DFT results

| Crystal | Space group | Case | Functional | Remark | Result |
|---|---|---|---|---|---|
| 3rd TS of Si-Ge scission in SiGe wet etching (etchant NH3, water solvent, cluster model Si(GeH3)(OH)2-GeH3) | - | 3 further explicit waters, etchant at 1 mol/L, associative path; at this point: H transfer | B3LYP-D4/C-PCM | - | distance between the central Si and the leaving Ge 4.123 Å; magnitude of the unstable-mode frequency 1189 cm⁻¹ |
| 4H-SiC | P63mc | Ru on Si's site, on the 2b site with 4 C neighbours at a mean 1.89 Å | HSE06 | - | full width at half maximum of the emission band at 300 K for electron capture at charge +1 0.37 eV |
| O vacancy in a stack of monoclinic HfO2(001) sandwiched between TaN(001) electrodes | - | interface 2, m-HfO2 side, 4.6 Å from the electrode's surface plane, site bonded to 3 Hf, 7.5×10¹³ /cm² | HSE06 | one site in one model; unstable Bader basins | Bader electron transfer from the defect to the electrode -0.01 |
| titanium(IV) carbide (TiC) | Fm-3m | point defect Co_i | optB86b-vdW on r2SCAN geometries | not checked against measurements | Co defect formation energy (reference: elemental bulk Co) 5.58 eV |
| m-hafnium(IV) oxide | - | point defect Re_Hf, M_tot = 2 μ_B at q = -1, M_tot = 3 μ_B at q = -2 | HSE06 | a lower electronic state was found; one charge is never the lowest (negative U); the spin is unsure; one vibration describes it poorly; the host also self-traps holes; such values missed their lab check | luminescence band width at 0 K for capture of a hole by the defect with charge -2 0.42 eV |
| single GeSe sheet adopting the SnS crystal structure | - | at +4% strain along the zigzag axis with the other axis held, uniform polarization reversal at fixed lattice | LDA | not checked against measurements | polarization switching barrier 1.01 meV per 4-atom cell |
| Cu(111) (clean surface) | - | butanethiol adsorbed, A = 0.88 nm² per cell | optB88-vdW//r2SCAN+rVV10 | not checked against measurements | adsorption energy of the intact molecule, negative when bound -1.00 eV |
| gas-phase reaction MoCl5 + Si(OH)(OSiH3)3 → Mo(OH)Cl4 + SiCl(OSiH3)3 | - | second reactant: a molecular model of a lone silanol; surface modeled: silica | r2SCAN-D4//ωB97X-D3(BJ) | not checked against measurements | activation enthalpy at 298 K relative to the separated reactants on the doublet surface 37.6 kJ mol⁻¹ |
| amorphous In-Ga-Zn oxide (In:Ga:Zn = 2:1:3) | - | O atom (neighbours In at 2.00 Å (which has 6 O), In at 2.09 Å (5 O), In at 2.10 Å (6 O); 3.38 Å from the defect) at an O vacancy holding one H (charge +1; as H on metal; the missing O was bonded to 2 In and 2 Zn; nearest metals In at 1.9 Å, Zn at 1.9 Å, In at 2.4 Å, Zn at 2.4 Å and Zn at 3.7 Å) | LAK on r2SCAN geometries | such values missed their lab check; a learned potential made the glass | ¹⁷O NMR quadrupolar coupling parameter C_Q 4.54 MHz; electric field gradient asymmetry parameter 0.36 |
| C49 hafnium digermanide | - | r2SCAN-relaxed structure, c < a < b | r2SCAN | - | resistivity–mean free path product for transport along a, constant-λ approximation 19.0 ×10⁻¹⁶ Ω m²; ρ₀λ product along b (constant mean free path approximation) 45.5 ×10⁻¹⁶ Ω m²; ρ₀λ product along c (constant mean free path approximation) 16.5 ×10⁻¹⁶ Ω m²; resistivity times electron mean free path (same λ for all states, from the directional mean of the conductivity) 22.2 ×10⁻¹⁶ Ω m² |
| the gas-phase dissociative electron attachment e⁻ + GeH2Cl → GeHCl + H⁻ | - | - | B2GP-PLYP-D3(BJ)//ωB97X-D3(BJ) | not checked against measurements | reaction threshold energy from thermochemistry at 0 K 1.36 eV |
| (111) surface of germanium with every outermost atom terminated by a single hydrogen atom | - | etch step (*Ge)3GeH + H2O(g) + H2O(g) → (*Ge)2GeH(OH) + *GeH + H2O(g) (H2O breaking the Ge-Ge back bond, with a second H2O as the proton's relay), simulation cell of 1.25 nm² | HSE06-D3(BJ)//r2SCAN+rVV10 with a ωB97M-V cluster correction | not checked against measurements | total adsorption energy of the two co-adsorbed reactants (negative for exothermic adsorption) -0.47 eV; E_rxn (non-interacting products minus non-interacting reactants) 0.93 eV; energy change on forming the adsorbed products from the separated reactants 0.69 eV; E_des of the gaseous product 0.24 eV |
| hydroxylated α-Al2O3(0001) surface with 15.3 bridging OH groups per nm² | - | band of the O-H stretch of hydrogen-bonded OH bonded to two Al (mixed with the O-H stretch of weakly hydrogen-bonded OH bonded to two Al; the highest in wavenumber of 3 such; one mode per cell) at the reacting site after the step O-H* + SiMe3Cl → O-SiMe3* + HCl, in-plane cell area of 1.4 nm² | PBEsol | not checked against measurements; the product may have lower forms; rough, from few k-points | integrated IR absorption intensity per cell, summed over both in-plane polarisations 110 km/mol |
| melt-quenched amorphous InGaZnO4 (quench rate 3 K/ps) | - | In atom (bonded to 6 O; 2.83 Å from the defect) at an O vacancy holding two H (charge +2; as one H on metal and a hydroxyl; the missing O was bonded to 1 In, 1 Ga and 2 Zn; nearest metals Ga at 1.9 Å, Zn at 2.1 Å, Zn at 2.5 Å, In at 2.6 Å and Ga at 3.5 Å) | r2SCAN | not checked against measurements; a learned potential made the glass; includes a lasting rearrangement of the glass; without the cell's charged background, about 0.2 eV higher per unit of positive charge; with the core hole its sign may differ | initial-state In 1s core-level binding energy shift relative to the In average in the defect-free film -0.05 eV; initial-state chemical shift of the In 1s XPS binding energy from the same atom's defect-free value 0.34 eV |
| amorphous In-Ga-Zn oxide (In:Ga:Zn = 1:2:1) | - | O atom (bonded to 1 In, 1 Ga and 2 Zn; 3.87 Å from the defect) at interstitial H (charge -1; as H on metal; nearest metals Ga at 1.6 Å, Zn at 2.1 Å, Ga at 2.7 Å, Ga at 3.1 Å and Ga at 3.2 Å) | HSE06 on r2SCAN geometries | such values missed their lab check; a learned potential made the glass; usually not the lowest form at this charge; includes a lasting rearrangement of the glass | ¹⁷O NMR quadrupolar coupling parameter C_Q -2.72 MHz |
| SiGe (F-43m) at a substitutional Pb doping level of 7.3×10²⁰ cm⁻³ (Ge-site dopant fraction x = 3.12%) | - | periodically doped ordered alloy, neutral impurities, r2SCAN cell parameters from before doping, excluding SOC | LAK on r2SCAN geometries | not checked against measurements | position of the L conduction-band minimum relative to Ec before doping 0.451 eV; Δ(EL − Ec) of the L conduction valley on doping 0.006 eV |
| gas-phase EI fragmentation V(SH) + e⁻ → [SH]⁺ + V + 2e⁻ | - | - | r2SCAN-D4//ωB97X-D3(BJ) | not checked against measurements; a ground state's spin is unsure | reaction threshold energy from thermochemistry at 0 K 14.19 eV |
| Mo3Sb7 | Im-3m | r2SCAN structure | r2SCAN + Boltzmann transport with a constant mean free path | this method missed its lab check; the bands' parts of the mean Hall coefficient nearly cancel, so unequal scattering could change even its sign | initial slope dρ_H/dB of the ordinary Hall resistivity at 295 K (negative if electron-like) 1.18 ×10⁻¹⁰ m³/C |
| zirconium-alloyed rutile TiO2 containing 4 Zr in place of Ti per 8 formula units | - | SQS, no configurational averaging, zero stress, space group: Cm | r2SCAN+rVV10 | not checked against measurements; its symmetry isn't settled | effective number of neighbours coordinating zirconium 6; maximum zirconium offset with respect to its site in the ideal structure 0.10 Å; maximum oxygen offset with respect to its site in the ideal structure 0.15 Å |
| reaction Rh(C2H4)2(Cp)* → Rh(C2H4)(Cp)* + C2H4* on Rh(111) | - | - | harmonic transition-state theory on RPBE//rev-vdW-DF2 | a lower path, on which other bonds change too, may exist; the reactant is unbound in this method, so this means little | base-10 logarithm of the forward reaction rate constant in s⁻¹ at 200 °C -2.1; base-10 logarithm of the forward reaction rate constant in s⁻¹ at 300 °C 0.5; base-10 logarithm of the forward reaction rate constant in s⁻¹ at 400 °C 2.4 |
| 3R-moly disulfide | R3m | point defect Cr_i, Δμi = 0 for all elements, relative to the elemental phases | rev-vdW-DF2 with HSE06 band edges | a lower state may be missing; not checked against measurements | formation energy with the Fermi level at midgap 1.45 eV; favoured charge state with the Fermi energy at the middle of the band gap 1 e |
| parallel-plate capacitor of wurtzite-type Al0.67Sc0.33N(0001) with both Pt(111) plates grounded | - | 8 cation planes thick, ordered alloy with zigzag chains of the rarer cation, fcc Pt strained to fit the film, abrupt single-domain model, with Al in place of all the outermost cations at its top interface | PBEsol with a finer k-mesh on r2SCAN+rVV10 geometries | not checked against measurements | ΔE (Pup state minus P_down state) 0.14 J m-2 |
| clean (001)-oriented C54 TiSi2 surface | - | Mg atom (bonded to 7 C, and to 2 Si and Ti of the surface) of intact adsorbed MgCp2, adsorption density 0.64 nm⁻² | r2SCAN on r2SCAN+rVV10 geometries | the thin slab distorts; the surface is metastable, as it has a lower form; partly dissociated, with a bond stretched by over 18% | ground-state partial charge on Mg from Bader analysis 1.60 e; Bader charge on Mg in the core-hole state, including the charge of the hole 1.38 e; core-hole-induced increase in the adsorbate's Bader electron count (overestimates CT) 1.07 |
| cyclo[CH(SiI3)CHCHCHCH](ads) → cyclo[CH(SiI2)CHCHCHCH](ads) + I(ads) on the Ni-terminated (100) surface of δ-Ni2Si, indexed with b < a < c | - | - | rev-vdW-DF2 | not checked against measurements | ΔEr (each adsorbed species calculated separately) -2.34 eV |